Computed values

| compound | system | method | remark | E<sub>B</sub>(Ru 3d5/2) (E<sub>F</sub> = 0, calibrated to one experimental line) [eV] | ΔE<sub>B</sub>(Ru 3d5/2) relative to the substrate line [eV] | Ru 3d5/2 XPS shift due to initial-state effects, measured from the substrate's own peak [eV] | final-state contribution to the Ru 3d5/2 core-level shift relative to the substrate peak [eV] |
|---|---|---|---|---|---|---|---|
| bare Ru(0001) | surface Ru atom (bonded to 9 Ru, and to Ti of the adsorbate; 0.1 Å below the adsorbate-free surface's top heavy atom) beside intact adsorbed TiCl4, coverage 0.99 per nm² | r2SCAN ΔSCF on r2SCAN+rVV10 geometries | its lab check passed, but had no case like this | 279.52 | -0.47 | -0.71 | 0.24 |